SnSe2, sheet
functional: HSE06@PBE
electron affinity χ: 5.1 eV

WMoS<sub>4</sub>, sheet, -1.5% in-plane biaxial strain
functional: PBEsol
electron affinity χ: 4.0 eV

Ge<sub>2</sub>SSe, sheet
functional: PBEsol
electron affinity χ: 3.4 eV

SnGeS<sub>2</sub>Se<sub>2</sub>, sheet
functional: revPBE
electron affinity χ: 5.5 eV

tin monoxide, sheet, -1.2% in-plane biaxial strain
functional: r2SCAN
electron affinity χ: 2.4 eV

Bi2Te2Se, sheet, +1.5% biaxial strain in its plane
functional: r2SCAN
electron affinity χ: 4.8 eV

AlBCO, sheet
functional: PBEsol
remark: doubtful
electron affinity χ: 3.2 eV

SnPtSe<sub>4</sub>, sheet
functional: LDA
electron affinity χ: 4.8 eV

In<sub>2</sub>TaNbP<sub>4</sub>Cl<sub>4</sub>, sheet
functional: HSE06@PBE
remark: doubtful
electron affinity χ: 5.6 eV

ZrS2, sheet, +2% biaxial strain in its plane
functional: PBEsol
electron affinity χ: 5.2 eV

SbAlSe<sub>2</sub>Te, sheet
functional: PBEsol
remark: doubtful
electron affinity χ: 4.3 eV

TiSn2S6, sheet
functional: PBEsol
electron affinity χ: 5.8 eV

Ge<sub>3</sub>Si<sub>3</sub>P<sub>4</sub>As<sub>2</sub>, sheet
functional: PBE
electron affinity χ: 3.7 eV

As2Te3, sheet, +4.8% biaxial strain in its plane
functional: WC
electron affinity χ: 4.6 eV

VReS4, two-dimensional structure, +3% uniaxial strain along the shortest lattice vector
functional: optB88-vdW
electron affinity χ: 4.8 eV

Sn<sub>2</sub>S<sub>3</sub>Se, sheet
functional: HSE06@PBE
remark: doubtful
electron affinity χ: 4.9 eV